Simulation summary

Formula	Symmetry	System	Method	Result	experiment
Ta₂WAu₂	I4/mmm, No. 139	treated as non-magnetic	DFT (r2SCAN)	modulus of rigidity 89 GPa; elastic modulus 236 GPa	-
Sr₂MgIrO₆	C2/m, No. 12	-	DFT (r2SCAN)	mass density 6.60 g cm⁻³; decomposition energy (negative if stable) -74 meV/atom; atomisation energy per atom 5.27 eV/atom	-
SrPdCl4	I4/mcm	-	r2SCAN+rVV10	magnetization M 0.0 μB per atom	-
KBaNbO₄	P1̄, No. 2	-	DFT (r2SCAN)	magnetization M 0.0 μB per atom	-
CsBa₂Nb₃O₁₀	P4/mmm, No. 123	-	DFT (PBE)	magnetization M 0.0 μB per atom	-
SrZnSn	P6₃/mmc, No. 194	-	DFT (PBE)	magnetization M 0.0 μB per atom	-
IrSeBr	P63mc	-	DFT (r2SCAN)	ΔE_f -0.4 eV/atom	-
LiMn6Ge6	P6/mmm	-	DFT (r2SCAN)	volume per atom 14 Å³/atom	-
IrSe2Br	P21/c	-	hybrid DFT (HSE06)	calculated band gap E_g 1.9 eV	-
MgVB₄	Pmmm, No. 47	treated as non-magnetic	DFT (r2SCAN)	modulus of rigidity 218 GPa; elastic modulus 491 GPa	-
Ca₂SeBr₂	P3̄m1, No. 164	-	r2SCAN+rVV10	mass density 3.59 g cm⁻³; decomposition energy (negative if stable) 1 meV/atom; atomisation energy per atom 4.33 eV/atom	-
Mg₄VO₅	I4/m, No. 87	-	r2SCAN+U	modulus of rigidity 129 GPa; elastic modulus 309 GPa	-
hexagonal Y2O2S	P-3m1	-	r2SCAN+rVV10	ΔE_f -3.6 eV/atom	-
AgGaSeS	P2₁/c, No. 14	-	DFT (PBE)	ΔE_f -0.4 eV/atom	-
LiRhSn4	I4/mcm	-	DFT (r2SCAN)	ΔE_f -0.3 eV/atom	-
Ba₂AgNiO₄	Cmmm, No. 65	-	DFT (r2SCAN)	volume per atom 16 Å³/atom	-
NaCrTi₂O₆	Cm, No. 8	-	r2SCAN+U	calculated band gap E_g 2.6 eV	-
FeRu(PO₄)₂	C2/m, No. 12	-	r2SCAN+U	ΔE_f -2.0 eV/atom	-
MgV₂O₄	I4₁/a, No. 88	-	r2SCAN+U	mass density 4.22 g cm⁻³; decomposition energy (negative if stable) -37 meV/atom	MgV2O4 (magnesiocoulsonite, Fd-3m): density 4.31 g/cm³
YGaWO₆	P312, No. 149	-	DFT (r2SCAN)	mass density 6.65 g cm⁻³; decomposition energy (negative if stable) 56 meV/atom; atomisation energy per atom 6.26 eV/atom	-
Cs₅Co₂O₆(O₃)	P1, No. 1	-	r2SCAN+U	volume per atom 23 Å³/atom	-
stannic selenide	R3̄m, No. 166	-	r2SCAN+rVV10	mass density 5.72 g cm⁻³; decomposition energy (negative if stable) 6 meV/atom; atomisation energy per atom 3.39 eV/atom	SnSe2 (P-3m1): cohesive energy 3.03 eV per atom (heats of formation); SnSe2 (trigonal, P-3m1): density 6.01 g/cm³
AgMnF₄	P1̄, No. 2	-	the learned potential PET-OMATPES, at its own relaxed structure and not DFT's	volume V after geometry optimisation with a machine-learned force field 13.89 Å³/atom; formation energy ΔE_f with structures relaxed and evaluated by a machine-learned interatomic potential -2.298 eV/atom; formation energy with respect to competing phases, with relaxations and energies from the same ML interatomic potential 28 meV/atom	-
MgCN2	R-3m	-	r2SCAN+rVV10	volume per atom 11 Å³/atom	-